Calculations on Ag_Hf in monoclinic HfO2 (total spin moment of 1 μB in the -2 charge state and 0 μB in the -3 charge state) with HISS (remark: such values missed their lab check) yield an E_em for electron capture at q = -2 (vertical, if radiative) of 1.64 eV and an E_abs for electron photoemission to the conduction band from q = -3 (vertical) of 4.26 eV.

With hybrid DFT (HSE06), we obtain for P_O in ZnGaInO4 in P2/m (ordered cations, at the O site with nearest neighbours 3 In + 1 Zn (d_avg = 2.12 Å), spin moment 1 μB in the +6 charge state and 0 μB in the +5 charge state) (remark: it has rearranged away from the named sites; one charge is never the lowest (negative U); an unsure charge correction; such energies were too low in their lab check) an E_em for electron capture at q = +6 (vertical, if radiative) of 1.68 eV and a vertical absorption energy for exciting a valence band electron to the defect at charge +6 of 1.34 eV.